First-principles data

- WGeC₂ (#115): PBEsol wavenumber of the lowest-lying optical phonon at the Brillouin zone centre (negative if imaginary) 134.6 cm⁻¹